Simulation summary

According to rSCAN, Cs4Ca4SbPAs2 [I4mm, No. 107] (remark: doubtful: it includes the strain energy of another functional's geometry) has an enthalpy of mixing ΔH_mix from the P4mm end members Cs2Ca2PAs and Cs2Ca2SbAs of 1.544 meV atom⁻¹.